Calculated properties

We ran HLE17 on PtSBr2 (P2_1/m) (under biaxial strain of +2% in the (100) plane, other dimensions fixed) and found that its theoretical energy gap is 1.54 eV. When SnPtS4 (P2/m) is calculated with DFT-PBEsol, the V/N is 19.9 Å³ per atom. We ran DFT-PBEsol on IrSnTe (P2_1/c) (-1.5% biaxial strain parallel to (001)) and found that its lowest Γ-point phonon frequency excluding acoustic modes (imaginary reported as negative) is 68.05 cm^-1. When YHfAl (P4/nmm) is calculated with optB88-vdW, the theoretical energy gap is 0.00 eV. When A15 Nb3Ge (Pm-3n) (-1.5% [110] uniaxial strain) is calculated with DFT-HSE06, the theoretical energy gap is 0.00 eV. In the lab, unstrained Nb3Ge (A15, Pm-3n) shows a band gap of 0 eV (a metal, no gap). When KIBr2 (R-3m) is calculated with DFT-HSE06, the ΔEf is -1.01 eV/atom. We ran DFT-r2SCAN on MgCdCu2 (Fm-3m) and found that its λe-ph is 0.293 and its electronic mean free path ℓ at 300 K is 19.73 nm. When Al2Ge2O7 (C2/m) is calculated with SevenNet-l3i5 (machine-learned potential) (remark: without LO-TO splitting), the highest phonon wavenumber at q = 0 (without LO–TO splitting) is 1054 cm^-1.